First-principles data

| formula | system | theory | remark | binding energy of the Ir 4f7/2 photoemission line (zero at the Fermi level, calibrated using one measured line) [eV] | Ir 4f7/2 binding energy shift relative to the substrate peak [eV] |
|---|---|---|---|---|---|
| bare Ir(111) | surface Ir atom (bonded to 9 Ir, and to Cl of the adsorbate; 0.1 Å above the adsorbate-free surface's top heavy atom) beside intact adsorbed SiMe2Cl2, coverage 0.98 per nm² | RPBE ΔSCF on r²SCAN+rVV10 geometries | its lab check passed, but had no case like this; at best metastable, as a reacted form is lower | 60.48 | -0.33 |